First-principles data

Within transition-state theory on rev-vdW-DF2//r²SCAN+rVV10, the reaction [C2H3O2]* + Ru(dmbd)(CO)3 → [C2H3O2]Ru(dmbd)(CO)2* + CO (Ru(dmbd)(CO)3 = tricarbonyl(2,3-dimethylbutadiene)ruthenium) at a full inhibitor layer of acetic acid (bound by AcOH → C2H3O2* + ½ H2; 6.7 per nm²), less one molecule per cell, on clean copper (111) surface (A = 1.48 nm², P = 10 Pa) (remark: not checked against measurements; an unconfirmed saddle; with estimated vibrations) is found to have a log10 of net reaction events per site per second at 150 °C, disregarding competing reactions of -22.9, a log10 of net reaction events per site per second at 250 °C, disregarding competing reactions of -19.2 and a log10 of net reaction events per site per second at 350 °C, disregarding competing reactions of -16.7.
Within transition-state theory on r²SCAN+rVV10, the reaction AlEt3 → AlEt2* + Et* (AlEt3 = triethylaluminium) on clean molybdenum (110) surface (A = 1.12 nm², P = 10 Pa) (remark: this method missed its lab check on sticking probabilities) is found to have a log10 of net reaction events per site per second at 150 °C, disregarding competing reactions of 4.4, a log10 of net reaction events per site per second at 250 °C, disregarding competing reactions of 4.3, a log10 of net reaction events per site per second at 350 °C, disregarding competing reactions of 4.1 and a log10 of net reaction events per site per second at 450 °C, disregarding competing reactions of 3.8.
Within transition-state theory on optB88-vdW//r²SCAN+rVV10, the reaction N-H* + Ru(tmm)(CO)3 → N-Ru(CO)3(tmm·H)* (Ru(tmm)(CO)3 = tricarbonyl(trimethylenemethane)ruthenium) at a full inhibitor layer of dichlorodimethylsilane (bound by SiMe2Cl2 + H* → SiC2H6Cl* + HCl; 2.6 per nm²) on amorphous Si3N4, surface groups: 4.3 NH2/nm² + 4.3 NH/nm² (A = 1.16 nm², P = 10 Pa) (remark: not checked against measurements; from a constrained structure, not a true saddle; its edge-sharing tetrahedra may be unusually reactive; one patch of a glass that a learned potential made; the product can fall back, so it assumes a further step that takes 1 s; the slab has a lower form; with estimated vibrations) is found to have a log10 of net reaction events per site per second at 150 °C, disregarding competing reactions of -36.2, a log10 of net reaction events per site per second at 250 °C, disregarding competing reactions of -31.9 and a log10 of net reaction events per site per second at 350 °C, disregarding competing reactions of -28.9.
Within transition-state theory on optB88-vdW//r²SCAN+rVV10, the reaction H2 → H* + H* (with one H going to the surface's O) on W(110), with half a layer of O in threefold hollows (2×1) (1.13 nm² cell, gas at 10 Pa) (remark: r2SCAN+rVV10 missed its lab check on barriers; a lower path may exist; the product can fall back, so it assumes a further step that takes 1 s; with estimated vibrations) is found to have a log10 of net reaction events per site per second at 150 °C, disregarding competing reactions of -11.2, a log10 of net reaction events per site per second at 250 °C, disregarding competing reactions of -11.1, a log10 of net reaction events per site per second at 350 °C, disregarding competing reactions of -11.0 and a log10 of net reaction events per site per second at 450 °C, disregarding competing reactions of -11.0.
The reaction HfI4 → HfI3* + I* at a full inhibitor layer of aniline (bound by aniline → C6H6N* + ½ H2; 1.9 per nm²), less one molecule per cell, on bare Ru(0001) (1.57 nm² cell, gas at 10 Pa) was studied in transition-state theory on r²SCAN+rVV10 (remark: not checked against measurements; other bonds change too; the product can fall back, so it assumes a further step that takes 1 s; with estimated vibrations), where its log10 of net reaction events per site per second at 150 °C, disregarding competing reactions equals 0.7, its log10 of net reaction events per site per second at 250 °C, disregarding competing reactions equals 0.7 and its log10 of net reaction events per site per second at 350 °C, disregarding competing reactions equals 0.7.
Within transition-state theory on optB88-vdW//r²SCAN+rVV10, the reaction MoCl5 → MoCl4* + Cl* at a full inhibitor layer of acetylacetone (enol) (bound by Hacac + OH* → C5H7O2* + H2O; 2.8 per nm²) on Co native oxide surface model: wurtzite CoO(0001), 5.7 OH/nm², all bridging (A = 1.40 nm², P = 10 Pa) (remark: not checked against measurements; a higher saddle may lie on the way; from a constrained structure, not a true saddle; its electronic state is in doubt; other bonds change too; the product can fall back, so it assumes a further step that takes 1 s; this method nearly closes the oxide's gap; with estimated vibrations) is found to have a log10 of net reaction events per site per second at 250 °C, disregarding competing reactions of -5.0, a log10 of net reaction events per site per second at 400 °C, disregarding competing reactions of -3.8 and a log10 of net reaction events per site per second at 550 °C, disregarding competing reactions of -3.0.
Within transition-state theory on optB88-vdW//r²SCAN+rVV10, the reaction HfCl4 → HfCl3* + Cl* on bare Ir(111) (1.02 nm² cell, gas at 10 Pa) (remark: r2SCAN+rVV10 missed its lab check on sticking probabilities; the product can fall back, so it assumes a further step that takes 1 s) is found to have a log10 of net reaction events per site per second at 150 °C, disregarding competing reactions of -3.3, a log10 of net reaction events per site per second at 250 °C, disregarding competing reactions of -2.5, a log10 of net reaction events per site per second at 350 °C, disregarding competing reactions of -2.5 and a log10 of net reaction events per site per second at 450 °C, disregarding competing reactions of -3.8.
Within transition-state theory on optB88-vdW//r²SCAN+rVV10, the reaction [C5H9O2]* + Ru(EtCp)2 → EtCp* + [C5H9O2]Ru(EtCp)* (Ru(EtCp)2 = bis(ethylcyclopentadienyl)ruthenium) at a full inhibitor layer of pivalic acid (bound by tBuCOOH → C5H9O2* + ½ H2; 3.9 per nm²), less one molecule per cell, on clean TiN(100) (A = 1.78 nm², P = 10 Pa) (remark: not checked against measurements; a lower path may exist; a structure isn't fully relaxed; from a constrained structure, not a true saddle; its electronic state is in doubt; the final products' energy is unknown; with estimated vibrations) is found to have a log10 of net reaction events per site per second at 150 °C, disregarding competing reactions of -79.9, a log10 of net reaction events per site per second at 250 °C, disregarding competing reactions of -64.8 and a log10 of net reaction events per site per second at 350 °C, disregarding competing reactions of -54.5.
Within transition-state theory on HSE06-D3(BJ)//r²SCAN+rVV10, the reaction O-H* + HfCp2Cl2 → O-Hf(C5H5)2Cl* + HCl (HfCp2Cl2 = dichlorobis(cyclopentadienyl)hafnium) at a full inhibitor layer of bis(dimethylamino)dimethylsilane (bound by SiMe2(NMe2)2 + H* → SiC4H12N* + C2H7N; 1.7 per nm²), less one molecule per cell, on a-HfO2 with a surface OH coverage of 6.7 per nm² (A = 1.19 nm², P = 10 Pa) (remark: not checked against measurements; from a constrained structure, not a true saddle; one patch of a glass that a learned potential made; with estimated vibrations) is found to have a log10 of net reaction events per site per second at 150 °C, disregarding competing reactions of -4.0, a log10 of net reaction events per site per second at 250 °C, disregarding competing reactions of -0.7 and a log10 of net reaction events per site per second at 350 °C, disregarding competing reactions of 0.1.
Within transition-state theory on rev-vdW-DF2//r²SCAN+rVV10, the reaction O-[C3H9Si]* + WF6 → O-WF5* + [C3H9Si]F at a full inhibitor layer of (dimethylamino)trimethylsilane (bound by SiMe3(NMe2) + H* → SiC3H9* + C2H7N; 2.8 per nm²), less one molecule per cell, on a-SiO2 with a surface OH coverage of 4.1 per nm² (A = 1.45 nm², P = 10 Pa) (remark: not checked against measurements; one patch of a glass that a learned potential made; the slab has a lower form; with estimated vibrations) is found to have a log10 of net reaction events per site per second at 250 °C, disregarding competing reactions of -17.3, a log10 of net reaction events per site per second at 400 °C, disregarding competing reactions of -13.5 and a log10 of net reaction events per site per second at 550 °C, disregarding competing reactions of -11.1.
The reaction MoHOBr2* + H2 → MoH2Br2(OH)* on Si(100)-(2×1), with one H on each dimer atom, carrying the product of MoO2Br2 → MoOBr2(H)* + O* (with what it took from the surface in brackets) (1.18 nm² cell, gas at 10 Pa) was studied in transition-state theory on HSE06-D3(BJ)//r²SCAN+rVV10 (remark: not checked against measurements; a higher saddle may lie on the way; the product can fall back, so it assumes a further step that takes 1 s; with estimated vibrations), where its log10 of net reaction events per site per second at 150 °C, disregarding competing reactions equals -17.0, its log10 of net reaction events per site per second at 250 °C, disregarding competing reactions equals -16.0, its log10 of net reaction events per site per second at 350 °C, disregarding competing reactions equals -15.3 and its log10 of net reaction events per site per second at 450 °C, disregarding competing reactions equals -14.8.
Within transition-state theory on HSE06-D3(BJ)//r²SCAN+rVV10, the reaction [C4H9S]* + MoCl5 → Cl* + [C4H9S]MoCl4 at a full inhibitor layer of butanethiol (bound by BuSH + OH* → C4H9S* + H2O; 4.1 per nm²), less one molecule per cell, on amorphous WO3 with 4.1 OH per nm² (a model of tungsten's native oxide) (1.46 nm² cell, gas at 10 Pa) (remark: not checked against measurements; from a constrained structure, not a true saddle; one patch of a glass that a learned potential made; with estimated vibrations) is found to have a log10 of net reaction events per site per second at 250 °C, disregarding competing reactions of 1.2, a log10 of net reaction events per site per second at 400 °C, disregarding competing reactions of 1.4 and a log10 of net reaction events per site per second at 550 °C, disregarding competing reactions of 1.2.
Within transition-state theory on rev-vdW-DF2//r²SCAN+rVV10, the reaction [C4H9S]* + Ru(EtCp)2 → EtCp* + [C4H9S]Ru(EtCp) (Ru(EtCp)2 = bis(ethylcyclopentadienyl)ruthenium) at a full inhibitor layer of butanethiol (bound by BuSH + OH* → C4H9S* + H2O; 2.7 per nm²) on amorphous TiO2 with 4.1 OH per nm² (1.46 nm² cell, gas at 10 Pa) (remark: not checked against measurements; from a constrained structure, not a true saddle; one patch of a glass that a learned potential made; the constraint may raise the top; the products lie above the transition state; the separated products may be too high; with estimated vibrations) is found to have a log10 of net reaction events per site per second at 150 °C, disregarding competing reactions of -17.6, a log10 of net reaction events per site per second at 250 °C, disregarding competing reactions of -14.5 and a log10 of net reaction events per site per second at 350 °C, disregarding competing reactions of -12.5.
Within transition-state theory on rev-vdW-DF2//r²SCAN+rVV10, the reaction GaMe3 → GaMe2* + Me* (GaMe3 = trimethylgallium) on a-Al2O3 with a surface OH coverage of 7.2 per nm² (A = 1.11 nm², P = 10 Pa) (remark: this method missed its lab check on sticking probabilities; includes a surface proton's move; one patch of a glass that a learned potential made; other bonds change too; the product can fall back, so it assumes a further step that takes 1 s; the slab has a lower form; with estimated vibrations) is found to have a log10 of net reaction events per site per second at 150 °C, disregarding competing reactions of -8.5, a log10 of net reaction events per site per second at 250 °C, disregarding competing reactions of -9.6, a log10 of net reaction events per site per second at 350 °C, disregarding competing reactions of -10.4 and a log10 of net reaction events per site per second at 450 °C, disregarding competing reactions of -10.9.
The reaction MoOCl4 → MoOCl3* + Cl* (with one of the surface's O pulled off it and onto the Mo) on a-Ta2O5 with a surface OH coverage of 4.7 per nm² (A = 1.27 nm², P = 10 Pa) was studied in transition-state theory on r²SCAN+rVV10 (remark: this method missed its lab check on sticking probabilities; a lower path may exist; includes a surface proton's move; one patch of a glass that a learned potential made; other bonds change too; the product can fall back, so it assumes a further step that takes 1 s; the slab has a lower form; with estimated vibrations), where its log10 of net reaction events per site per second at 150 °C, disregarding competing reactions equals 2.7, its log10 of net reaction events per site per second at 250 °C, disregarding competing reactions equals 2.0, its log10 of net reaction events per site per second at 350 °C, disregarding competing reactions equals 0.6 and its log10 of net reaction events per site per second at 450 °C, disregarding competing reactions equals -1.4.
Within transition-state theory on HSE06-D3(BJ)//r²SCAN+rVV10, the reaction Ru(chd)(CO)3 → Ru(chd)(CO)2* + CO (Ru(chd)(CO)3 = tricarbonyl(1,3-cyclohexadiene)ruthenium) on AlN(0001) with 75% of the surface Al atoms bearing NH2 and 25% bearing NH3 (A = 1.00 nm², P = 10 Pa) (remark: r2SCAN+rVV10 missed its lab check on sticking probabilities; the polar slab has an unscreened field) is found to have a log10 of net reaction events per site per second at 150 °C, disregarding competing reactions of -16.9, a log10 of net reaction events per site per second at 250 °C, disregarding competing reactions of -13.7, a log10 of net reaction events per site per second at 350 °C, disregarding competing reactions of -11.5 and a log10 of net reaction events per site per second at 450 °C, disregarding competing reactions of -9.9.
The reaction O-H* + Mo(NtBu)2(NMe2)2 → O-Mo(NtBu)(NHtBu)(NMe2)2* (Mo(NtBu)2(NMe2)2 = bis(tert-butylimido)bis(dimethylamido)molybdenum) on amorphous MoO3 with 4.1 OH per nm² (a model of molybdenum's native oxide) (1.46 nm² cell, gas at 10 Pa) was studied in transition-state theory on optB88-vdW//r²SCAN+rVV10 (remark: r2SCAN+rVV10 missed its lab check on sticking probabilities; a lower path may exist; an electron probably moves on adsorption; its electronic state is in doubt; one patch of a glass that a learned potential made; the adsorbed molecule is an ion; the product can fall back, so it assumes a further step that takes 1 s; with estimated vibrations), where its log10 of net reaction events per site per second at 150 °C, disregarding competing reactions equals 3.6, its log10 of net reaction events per site per second at 250 °C, disregarding competing reactions equals 2.0, its log10 of net reaction events per site per second at 350 °C, disregarding competing reactions equals -1.2 and its log10 of net reaction events per site per second at 450 °C, disregarding competing reactions equals -3.7.
The reaction Hacac → acac* + H* (by O-H scission; Hacac = acetylacetone (enol)) on bare C54-TiSi2(001) (1.57 nm² cell, gas at 10 Pa) was studied in transition-state theory on rev-vdW-DF2//r²SCAN+rVV10 (remark: this method missed its lab check on sticking probabilities; assumes that the H is carried off; its electronic state is in doubt; other bonds change too; the slab has a lower form), where its log10 of net reaction events per site per second at 150 °C, disregarding competing reactions equals 3.7, its log10 of net reaction events per site per second at 250 °C, disregarding competing reactions equals 4.3, its log10 of net reaction events per site per second at 350 °C, disregarding competing reactions equals 4.3 and its log10 of net reaction events per site per second at 450 °C, disregarding competing reactions equals 4.3.